Computed values

Q: What does DFT-r2SCAN give for NaTlTeSe₄ (Cm, no. 8)?
A: The ⟨d_NN⟩ (Na site, 10-fold coordination) is 3.467 Å.

Q: What does DFT-HSE06 give for NaHS (P2₁/m, no. 11)?
A: The ⟨d_NN⟩ (Na site, 10-fold coordination) is 2.914 Å.